{"formula": "cadmium thiogallate", "sg": "C2", "xc": "HSEsol", "calculated bandgap [eV]": 2.92, "experimental value": "CdGa2S4 (I-4): band gap = 3.44 eV (298 K, direct; nature of gap disputed, absorption)"}